HfCrN2 (space group P-6) | GGA-PBEsol (remark: not the ground state; doubtful) | heat of formation -1.09 eV/atom
Zr3GeO8 (space group I-42m) | GGA-PBEsol (remark: doubtful: it includes the strain energy of another functional's geometry) | heat of formation -3.10 eV/atom